Calculated properties

r²SCAN run on Ti at the Σ11 (113)[1-10] STGB in bcc Mo, substituting for Mo 2.7 Å from the boundary plane, one solute atom per 0.99 nm² (remark: this method missed its lab check) finished: solute binding energy relative to a substitutional site in bulk Mo, negative if bound = 0.07 eV